According to ωB97M-V//ωB97X-D3(BJ), the gas-phase dissociative ionization e⁻ + BiMe → Bi⁺ + CH3 + 2 e⁻ (remark: not checked against measurements; an atom's spin-orbit lowering may be too small) has a thermochemical onset at 0 K of 9.04 eV.
At the LAK on r2SCAN geometries level, an O atom (bonded to 3 In at 2.07 to 2.14 Å) in amorphous In2O3 (defect-free, quenched sample 2) (remark: such values missed their lab check; a learned potential made the glass) shows a ¹⁷O C_Q of 4.25 MHz.
At the dielectric-dependent range-separated hybrid r2SCAN level, an adatom of Te on free-standing monolayer 2H-WS2 (remark: a charge is only barely stable) shows a thermodynamically stable charge state with the Fermi level at mid-gap of 0.00 e, a highest thermodynamically stable charge state of 1 e and a q<sub>min</sub> (stable charge states) of -1 e.
According to PBE0-D3(BJ)//ωB97X-D3(BJ), WCl6 + (CH3)2NNH2 → W(CH3N(CH3)NH)Cl5 + HCl (protonolysis, gas phase) (remark: the same calculation in ωB97M-V missed its lab check on transition metals' reaction enthalpies) has an enthalpy of reaction at 298 K of -57.6 kJ/mol.
At the scalar-relativistic Hartree-Fock level, a free pair of neutral carbon and tantalum atoms (lowest electronic state found, unrestricted calculation) (remark: unlike r2SCAN's) shows a N↑ − N↓ at 0.45 Å separation of 3 and a N↑ − N↓ at 0.5 Å separation of 3.
At the HSE06 level, fluorine at an interstitial site adjacent to a substitutional boron impurity at the silicon site in alpha-quartz silica (charge -1, spin 1/2, about C1 symmetry, nucleus: Si with 1 F at 1.64 Å and 4 O at 1.64 to 1.85 Å, 1.66 Å from the atom with the most spin) shows a net spin within the atom's Voronoi cell of -0.012 electrons, a s-projected spin magnetization within the atom's PAW sphere of -0.006 electrons, a site-projected net spin of p character (PAW sphere) of -0.006 electrons and a d-projected spin magnetization within the atom's PAW sphere of 0.002 electrons.
At the RPBE level, an Cu vacancy in the (331) surface of fcc Cu (without surface reconstruction) (remark: the same calculation in r2SCAN missed its lab check on pure metals' adatoms) shows a migration barrier along [-110] of 0.53 eV, an overall activation energy of [-110]-direction diffusion (formation and migration combined) of 0.77 eV, a migration energy E<sub>m</sub> for motion across [-110] of 1.11 eV and an activation energy Q for diffusion across the [-110] direction, including formation and migration of 1.36 eV.
According to r2SCAN, a free-standing 0.54 nm thick (111) film of RhSi (P213) (8 atomic layers, unlike faces with the top one Rh-terminated and cut 0.81 Å above the next Si layer, 300 K, current along [10-1]) (remark: not checked against measurements) has a ballistic conductance per width G/W at -0.2 eV relative to the Fermi level of 1.65 G₀/nm, a ballistic conductance per width G/W at -0.1 eV relative to the Fermi level of 2.39 G₀/nm, a ballistic conductance per width G/W at +0.1 eV relative to the Fermi level of 2.26 G₀/nm and a ballistic conductance per width G/W at +0.2 eV relative to the Fermi level of 1.83 G₀/nm.
According to r2SCAN, the C-C pair (interstitial C) in ruthenium (P6<sub>3</sub>/mmc) (96-site cell, pair separation 2.45 Å, 3 common host neighbours, 6 Ru neighbours for each C) (remark: not checked against measurements; may not be converged with the cell's size) has an E<sub>b</sub> (positive if bound) of -0.489 eV.
At the RPBE on rescaled r2SCAN geometries level, a free-standing 0.75 nm diameter [110] nanowire of titanium nitride (Fm-3m) (14 atoms per unit cell, composition Ti<sub>7</sub>N<sub>7</sub>, T = 300 K, transport along the wire axis) (remark: not checked against measurements) shows a ballistic conductance for a Fermi level shift of -0.2 eV of 3.03 G₀, a ballistic conductance for a Fermi level shift of -0.1 eV of 2.55 G₀, a ballistic conductance for a Fermi level shift of +0.1 eV of 1.93 G₀ and a ballistic conductance for a Fermi level shift of +0.2 eV of 3.50 G₀.
At the r2SCAN+rVV10//rev-vdW-DF2 level, HCOOH* → HCOO* + H* on Rh(111) precovered with 6.0 CO/nm² (periodic surface cell of 1.01 square nanometres) (remark: the same calculation in rev-vdW-DF2 missed its lab check on clean surfaces' barriers; any barrier to entering the layer is left out; the slab's lower magnetic state isn't used) shows an apparent activation barrier, referenced to the gas-phase reactant of -0.64 eV.
At the HSE06 level, interstitial O in a stack of amorphous HfO2 between Ru(0001) electrodes (7.5 Å from the electrode's outer plane at interface 1, in the amorphous HfO2, 10.5×10¹³ per cm²) (remark: one site in one model; includes another atom's leaving its site; includes a wider rearrangement of the stack; a lone defect's would differ; run without spin; only one void was searched; not checked against measurements) shows a defect formation energy for electrons exchanged with the electrode Fermi level, with respect to O<sub>2</sub> molecules of -3.39 eV.
At the r2SCAN-D4//ωB97X-D3(BJ) level, the gas-phase ion-pair formation e⁻ + Mo(EtCp)(CO)2 → Mo(EtCp)(CO)⁻ + CO⁺ + e⁻ (remark: not checked against measurements; a ground state's spin is unsure) shows a thermochemical onset at 0 K of 15.31 eV.
According to transition-state theory on ωB97M-V//r2SCAN+rVV10, the reaction N-H* + Hf(NMe2)4 → N-Hf(NMe2)3* + HNMe2 (Hf(NMe2)4 = tetrakis(dimethylamido)hafnium) at a full inhibitor layer of dichlorodimethylsilane (bound by SiMe2Cl2 + H* → SiC2H6Cl* + HCl; 2.6 per nm²), less one molecule per cell, on amorphous Si<sub>3</sub>N<sub>4</sub> surface with 4.3 NH<sub>2</sub> nm⁻² and 4.3 NH nm⁻² (at a gas pressure of 10 Pa, in a 1.16 nm² simulation cell) (remark: not checked against measurements; its edge-sharing tetrahedra may be unusually reactive; one patch of a glass that a learned potential made; the slab has a lower form; with estimated vibrations) has an Arrhenius activation energy of the reaction from the adsorbed state at 250 °C of 0.87 eV, a log k (base 10, k in s⁻¹) for the surface reaction from the adsorbed state at 250 °C of 0.7, a log10 k<sub>r</sub> (reverse reaction, k<sub>r</sub> in s⁻¹) at 250 °C of 2.5 and a log10 of the reaction probability at 250 °C of -9.7.
At the scalar-relativistic r2SCAN level, a free pair of neutral nickel and lead atoms (lowest state identified, atoms colliding head-on, vs. initial relative kinetic energy) (remark: not checked against measurements) shows a r<sub>min</sub> at 1000 eV of 0.667 Å and a r<sub>min</sub> at 3000 eV of 0.4907 Å.
At the one-shot HSE06 on r2SCAN+rVV10 orbitals and geometries level, a freestanding anatase (I41/amd) TiO<sub>2</sub> (101) slab with 4 cation layers (double-sided adsorption, 4 HF per side per (2×1) cell of 39 Å²) (remark: not checked against measurements; these methods wrongly put other TiO2 phases below rutile) shows a relative energy (bulk P42/mnm rutile plus free HF at 0 K taken as zero) of -381.3 meV per cation and a parent-crystal energy referenced to the bulk P42/mnm rutile phase of -90.5 meV per cation.
According to r2SCAN + Landauer transport, Al at the Σ9 (114)[1-10] symmetric tilt grain boundary in bcc Mo (substituting for Mo, 1.19 solute atoms per nm²) (remark: this method missed its lab check on pure metals' clean boundaries; may not be converged) has an increase in resistance-area product over the clean boundary of -0.021 fΩ m², a resistance-area product of 0.870 fΩ m², an average reflection probability R of 51.7 % and a Landauer conductance per unit area of 0.5942 ×10¹⁵ S/m².
At the r2SCAN with semicore states level, an In atom (bonded to 5 O at 2.09 to 2.27 Å) in amorphous phase of In-Ga-Zn-O with 3:1:2 cation stoichiometry (defect-free, melt-quenched sample 1) (remark: such values missed their lab check, which had only other elements; a learned potential made the glass) shows a QCC C_Q for In-115 of 282 MHz.
According to r2SCAN-D4/SMD//B3LYP-D4 with no outer waters, the aqueous conversion of [Zn(HO2)(H2O)5]⁺ (octahedral, singlet, ligand bound by 1 O, protonated at O) to [Zn(HO2)(H2O)4]⁺ (trigonal bipyramidal, singlet, ligand bound by 1 O, protonated at O) (balanced by liquid water; ligand, in any protonation state: peroxide) (remark: not checked against measurements) has a standard-state Gibbs free energy change (25 °C) of 3.0 kJ/mol.
According to PBEsol on HSE06 geometries, Cr on Hf's site in monoclinic HfO2 (P21/c) (charge -2, spin 2, about C1 symmetry, nucleus: O with 2 Hf at 1.97 to 2.08 Å and 1 Cr at 1.98 Å, 1.98 Å from the atom with the most spin) has a ¹⁷O isotropic hyperfine coupling constant of 0.82 MHz, a ¹⁷O dipolar hyperfine coupling T (A∥ = a<sub>iso</sub> + 2T) of 0.75 MHz, a ¹⁷O quadrupole coupling constant of 0.88 MHz and a net spin within the atom's Voronoi cell of 0.049 electrons.
According to HSE06 on r2SCAN+rVV10 geometries, an SnS-type monolayer of SnSe (at -2% biaxial strain, uniform polarization reversal at fixed lattice) (remark: not checked against measurements; not at this method's own saddle) has a switching barrier E<sub>b</sub> of 33.16 meV per 4-atom cell.
According to HSE06, hydrogen at an interstitial site adjacent to a missing nitrogen atom in wurtzite gallium nitride (charge +1, spin 1/2, about Cs symmetry, nucleus: N with 4 Ga at 1.92 to 1.95 Å, 1.92 Å from the atom with the most spin, mean of 4 alike) (remark: this charge is never the stable one) has a ¹⁴N principal hyperfine coupling constant (smallest in magnitude) of 16.7 MHz, a ¹⁴N HFC principal value A<sub>ii</sub> (second largest in magnitude) of 16.9 MHz, a largest-magnitude principal component of the nitrogen-14 hyperfine interaction of 24.7 MHz and a core contribution to A<sub>iso</sub>(¹⁴N) of -2.30 MHz.
At the ωB97M-V//ωB97X-D3(BJ) level, dissociative electron attachment to gas-phase ZrHF yielding H⁻ and ZrF (remark: not checked against measurements; a ground state's spin is unsure) shows a thermochemical onset at 0 K of 2.18 eV.
At the r2SCAN level, host-network oxygen near the interface of a-InGaZn<sub>4</sub>O<sub>7</sub> covered by a-Al<sub>2</sub>O<sub>3</sub> (1.9 Å into the amorphous Al2O3 from interface 1, total charge +1, reaction: O-H → H on another O, sought towards the channel's middle) (remark: one path at one site in one model; the products have a lower arrangement; only H's modes are counted; not checked against measurements) shows a zero-point energy correction to the forward activation energy, with hydrogen of -0.120 eV, a zero-point energy contribution to the forward reaction barrier for deuterium of -0.085 eV, a zero-point energy correction to the reverse barrier for hydrogen of -0.116 eV, a ΔE<sub>ZPE</sub>,rev (D) of -0.082 eV, a reaction-energy shift from zero-point motion for ¹H of -0.004 eV and a zero-point energy correction to the reaction energy, with deuterium of -0.003 eV.